| compound | system | theory | remark | isotropic hyperfine parameter a(⁶⁹Ga) [MHz] | Ga-69 dipolar hyperfine constant A$_{dip}$ (A∥ = A$_{iso}$ + 2A_dip) [MHz] |
|---|---|---|---|---|---|
| wurtzite gallium nitride | substitutional As on the N site neighboring substitutional Mn on the Ga site, charge -1, spin 5/2, about C3v symmetry, nucleus: Ga with 4 N at 1.95 to 1.96 Å, 4.64 Å from the atom with the most spin | DFT-HSE06 | the isotropic part lacks core polarization | 17.3 | 0.95 |